amorphous H12Si108 (a-Si:H, 10 at.% H), reaction Si-Si + NH3 → Si-NH2 + H-Si of one molecule with one Si-Si bond, at one 2.48 Å bond picked for a low transition state, with the attacked Si bonded to 1 H and 3 Si, and the leaving Si to 4 Si at angles of 101°, 118° and 126° to the bond by transition-state theory on r2SCAN+rVV10 (remark: not checked against measurements; a learned potential made the glass; other bonds change too; the highest of 2 saddles; includes the molecule's move from another atom, where it may react more easily; rough, as the saddle's unstable mode wasn't resolved; no tunnelling or back reaction) → log10 of the prefactor in s⁻¹ (including the zero-point term, 25 °C) 12.6, log10 of the rate constant in s⁻¹ (once the molecule is beside the bond, 400 °C) 1.6, log10 of the prefactor in s⁻¹ (including the zero-point term, 400 °C) 12.6, log10 of the rate constant in s⁻¹ (once the molecule is beside the bond, 900 °C) 6.3, log10 of the prefactor in s⁻¹ (including the zero-point term, 900 °C) 12.6
baddeleyite-type HfO2, As_O center, 4-fold Hf-coordinated O site, mean distance 2.20 Å, total magnetic moment 0 μB for q = +3 and 1 μB for q = +2, metastable configuration for q = +2 by HISS (remark: it has rearranged away from the named sites; one charge is never the lowest (negative U)) → mass-weighted displacement ΔQ between the charge states (+3/+2) 4.35 amu^½ Å, largest displacement of an atom between the charge states (+3/+2) 0.38 Å
gas-phase dissociative ionization e⁻ + SbH2(NHMe) → SbH(NHMe) + H⁺ + 2 e⁻ by CCSD(T)//ωB97X-D3(BJ) (remark: not checked against measurements) → thermochemical threshold energy at 0 K 16.31 eV
SiC (F-43m), recoiling C atom, bonded to 4 Si, 184-atom cell at 0 K, kicked along [-0.08 -1 -0.75], 33° from pointing at a bonded neighbour, on a line that passes 0.5 Å from the C atom 3.0 Å ahead, one trajectory after a recoil of 29.7 eV by PBEsol on r2SCAN geometries (remark: not checked against measurements) → potential energy over the perfect crystal's (at the trajectory's highest frame) 21.97 eV